Computed values

r²SCAN+rVV10 predicts that a free-standing (111) slab of polar orthorhombic (Pca21) ZrO₂ with 5 cation layers (polar axis c, at +1.5% biaxial strain, bare) (remark: not checked against measurements) has a separation of cation layers 1 and 2 (layer 1 at the face with positive polarization charge) of 2.877 Å, a separation of cation layers 2 and 3 (layer 1 at the face with positive polarization charge) of 2.941 Å, a separation of cation layers 3 and 4 (layer 1 at the face with positive polarization charge) of 2.929 Å and a separation of cation layers 4 and 5 (layer 1 at the face with positive polarization charge) of 2.912 Å.